Calculated properties

r2SCAN+rVV10 gives monoclinic K2U2NpS6 (C2/m, #12) an average Bader volume of K of 21.9 Å^3, an average Bader volume of U of 20.7 Å^3, an average Bader volume of Np of 21.1 Å^3 and an average Bader volume of S of 33.9 Å^3.

r2SCAN predicts that rhombohedral Ca2Zn15Al2 (R-3m, #166) has an ε″ (interband, 0.5 eV) of 127, an ε″ (interband, 0.75 eV) of 75, an ε″ (interband, 1 eV) of 49, an ε″ (interband, 1.25 eV) of 44, an ε″ (interband, 1.5 eV) of 41 and an ε″ (interband, 2 eV) of 41.